Crystal	Symmetry	Case	Functional	Remark	Result
Hf6Fe5Ni	Immm	neutral iron vacancy (VFe) (site 2 of 3), 24-atom simulation cell	r²SCAN	-	density of states within about 0.4 eV of the Fermi level 0.544 states/eV per atom
NdRu2Ge2(100) slab	I4/mmm	thickness t = 6.3 Å	vdW-DF2	-	work function 4.0 eV
AgAl3(001) slab	Pmmn	thickness t = 11.1 Å	GGA-PBEsol	-	work function 4.3 eV
SrRhCoSi2	I-4m2	neutral cobalt vacancy (VCo), 25-atom simulation cell	v2-sregTM	-	density of states within about 0.4 eV of the Fermi level 0.428 states/eV per atom
CuAl2-type Ta2Ni	I4/mcm	ruthenium replacing nickel (RuNi), 1/8 substitution	r2SCAN+rVV10	-	substitution energy 0.2 eV
Ta2MnOs	P4/mmm	-	MS-PBEl	-	density of states within about 0.4 eV of the Fermi level 0.666 states/eV per atom; largest spin moment on one atom 0.000 μB
Mg2Cd3SSe4	R3m	(11-20) surface, 6.3 Å film	HSE	-	mean distance to the nearest neighbour 2.525 Å; distance between the film's outermost nuclei 4.689 Å; shortest distance between two atoms 2.384 Å
SrZn2	-	(10-11) film, about 14 Å thick	r²SCAN	-	density of states within about 0.2 eV of the Fermi level 0.770 states/eV per atom
CsCdBrCl2	P4/mmm	-	r²SCAN	-	volume 31 Å³ per atom
SrLaY2Co	P2/m	-	vdW-DF2	-	density of states within about 0.4 eV of the Fermi level 1.248 states/eV per atom
Pb2SSe(101) slab	P4/nmm	thickness t = 12.3 Å	GGA-PBEsol	-	electron affinity 4.0 eV
LaBS3	C2/m	silicon replacing boron (SiB), 1/8 substitution	LDA	doubtful: it includes the strain energy of another functional's geometry	substitution energy 0.8 eV